Calculated properties

crystal, symmetry, case, functional, remark, calculated band gap [eV], experiment
orthorhombic SnO (tin(II) oxide), Pmn21, sheared by +5.4% between the [001] and [010] axes, HSEsol, -, 2.0, unstrained SnO (P4/nmm): band gap = 0.7 eV
tetragonal B2In3N4P, I-4m2, -, rMS-RPBEl, doubtful: the gap is so narrow that the bands may be crossed or inverted, 0.0, -